Calculated properties

Calculations on an In atom (bonded to 5 O; 3.01 Å from the defect) at interstitial H (charge +1; as a hydroxyl; nearest metals Ga at 2.5 Å, Zn at 2.7 Å, In at 2.9 Å, Ga at 3.0 Å and In at 3.0 Å) in low-density amorphous structure of InGaZnO₄ at 5.24 grams per cubic centimetre with LAK on r²SCAN geometries (remark: such values missed their lab check, which had only other elements; a learned potential made the glass) yield a ¹¹⁵In quadrupole coupling C_Q (eQV_zz/h) of -158 MHz. Calculations on an In atom (bonded to 5 O; 3.90 Å from the defect) at interstitial H (charge +1; as a hydroxyl; nearest metals In at 2.6 Å, In at 2.6 Å, In at 2.6 Å, In at 3.1 Å and In at 3.5 Å) in amorphous In2O3 with LAK on r²SCAN geometries (remark: such values missed their lab check, which had only other elements; a learned potential made the glass) yield a ¹¹⁵In quadrupole coupling C_Q (eQV_zz/h) of 260 MHz. Calculations on an interstitial H atom next to B replacing Ga (Hᵢ–B_Ga) in zinc-blende AsGa (charge -1, atom: B with 1 H at 1.20 Å and 3 As at 2.13 Å, part of the defect) with r²SCAN ΔSCF (remark: such values missed their lab check, which had only other elements; one k-point can split like atoms by about 0.3 eV) yield a B 1s core-level binding energy shift relative to substitutional B on the Ga site in charge state 0 of -1.23 eV, an initial-state contribution to the B 1s core-level shift relative to substitutional B on the Ga site in charge state 0 of -1.45 eV and a final-state screening term in ΔE_B(B 1s) relative to B_Ga(q = 0) of 0.22 eV. Calculations on an interstitial C atom (Cᵢ) in rhombohedral FOY with HSE06 yield a nearest-neighbour C–O distance, charge state +4 of 1.27 Å, a nearest-neighbour C–O distance, charge state +2 of 1.33 Å, a nearest-neighbour C–O distance, charge state +1 of 1.42 Å and a nearest-neighbour C–O distance, charge state 0 of 1.52 Å. Calculations on an O atom (bonded to 3 In at 2.07 to 2.12 Å) in amorphous mixed oxide of indium, gallium and zinc in the atomic proportions 3:1:1 (pristine, quenched model 2) with HSE06 on r²SCAN geometries (remark: such values missed their lab check; a learned potential made the glass) yield a ¹⁷O quadrupole coupling constant (C_Q) of 6.34 MHz. Calculations on EtSH adsorbed on fluorinated bixbyite Y2O3(111), with 3.1 bridging F per nm² (coverage 0.52 per nm², reacted: split into C2H5S (on Y) and H (on O), 1 S-H bond opened) with ωB97M-V//r²SCAN+rVV10 (remark: not checked against measurements; other products may be lower) yield a reactive adsorption energy from the gas (negative if exothermic) of -1.97 eV. With PBEsol Born charges, we obtain for the cell's unreacted N-H bonds (22, held in place) around the step N-H* + SiMe2(NMe2)2 → N-SiMe(NMe2)2* + CH4 on (0001)-oriented β-Si₃N₄ with 6.0 NH₂ and 6.0 NH surface species per nm² (cell area 1.5 nm²) (remark: not checked against measurements; the product may have lower forms; rough, from few k-points) a total IR intensity of their stretching modes after the reaction step (electric field normal to the surface) of 208 km/mol. With HSE06 (relaxed in HSE06), we obtain for substitutional N on the O site in amorphous In-Zn-O (In:Zn = 1:3) (site: O, original neighbors: Zn 1.93 Å, Zn 1.96 Å, In 2.17 Å, Zn 2.19 Å) (remark: a learned potential made the glass; not checked against measurements, and a related check on crystals missed; one site in one model) an E_c − ε(+/0) of 0.31 eV, an E_c − ε(0/-) of 0.58 eV, an ε(+/-) − E_v of 1.67 eV, an ε(+/0) − E_v of 1.80 eV and an ε(0/-) − E_v of 1.53 eV. With rev-vdW-DF2, we obtain for inward migration of atomic hydrogen at the (111) surface of rhodium (H areal density 1.8 nm⁻², from the energetically preferred site in the top 2.15 Å to that 2.15–4.3 Å below the surface) an overall energy barrier without zero-point correction of 0.59 eV, a shift in activation energy due to zero-point vibrations of 0.05 eV and a ν_0(300 °C) of 8e+12 s⁻¹. Calculations on Co replacing Hf (Co_Hf) in baddeleyite-type HfO₂ (charge -2, spin 3/2, about C1 symmetry, nucleus: Co with 6 O at 2.06 to 2.29 Å, part of the defect and with the most spin) with HSE06 (remark: transition-metal guests' couplings missed their lab check; the orbital term is left out, and may be large) yield an A_iso(⁵⁹Co) of -176 MHz and an axial part (A_∥ − A_iso)/2 of the ⁵⁹Co hyperfine coupling of 16.0 MHz. Calculations on the reaction Si-O + H2O → Si-OH + H-O of one molecule with one Si-O bond in P2O5-SiO2 glass with an atomic ratio Si:P of 8:1 (model composition Si₃₂P₄O₇₄) (mean from a sample of 3 typical bonds) with r²SCAN+rVV10 (remark: this method missed its lab check on reaction energies; the glass is a bond-switching model; at some sites it includes a lasting rearrangement of the glass) yield an energy change on reaction, starting from the free gas and the gas-free glass (negative when favoured) of 0.33 eV. With optB88-vdW//rev-vdW-DF2, we obtain for Si/Ti-terminated Ti₅Si₃(0001) with adsorbed SiH₂F (remark: the same calculation in rev-vdW-DF2 missed its lab check; the program warned about an electronic state) a formation energy referenced to gas-phase HF, SiH₄ and H₂ of -3.19 eV.